## CoNi3Pt8 (P-3m1)
r²SCAN results
total magnetic moment per atom: 0.00 Bohr magnetons per atom

## WPd12 (Im-3)
r²SCAN results
total magnetic moment per atom: 0.00 Bohr magnetons per atom

## Ni7PtGa16S32 (Cm)
r²SCAN+rVV10 results
remark: the magnetic order is undecided
total magnetic moment per atom: 0.21 Bohr magnetons per atom

## ZnBe2Te3 (Cmc21)
r²SCAN+rVV10 results
total magnetic moment per atom: 0.00 Bohr magnetons per atom

## Mg3Ga3N5 (R3m)
HSE results
total magnetic moment per atom: 0.00 Bohr magnetons per atom

## Ta6AuC4Sb (Pmmn)
r²SCAN results
total magnetic moment per atom: 0.00 Bohr magnetons per atom

## Ti(HPO4)2·H2O (P2_1/c)
r²SCAN+rVV10 results
total magnetic moment per atom: 0.00 Bohr magnetons per atom

## LiPaO3 (R-3c)
r²SCAN results
total magnetic moment per atom: 0.00 Bohr magnetons per atom

## PbBi2Te7 (P-3m1)
r²SCAN+rVV10 results
total magnetic moment per atom: 0.00 Bohr magnetons per atom

## K2SbOF5 (P2_1/m)
r²SCAN results
total magnetic moment per atom: 0.00 Bohr magnetons per atom

## AlPaO4 (I41/amd)
r²SCAN results
total magnetic moment per atom: 0.00 Bohr magnetons per atom

## inverse spinel nickel gallate (Imma)
r²SCAN+U results
total magnetic moment per atom: 0.00 Bohr magnetons per atom